r2SCAN+rVV10 gives Mo(CO)6 adsorbed on 0.50 ML O/Mo(110) in the (2×1) phase (3-fold hollow sites) (cell footprint 1.12 nm²) a minimum C(molecule)–Mo(surface) distance of 1.99 Å, a minimum O(molecule)–Mo(surface) distance of 2.22 Å, a maximum Mo-C bond elongation upon adsorption of 15 % and an adsorbate net charge from Bader analysis of -0.84 e.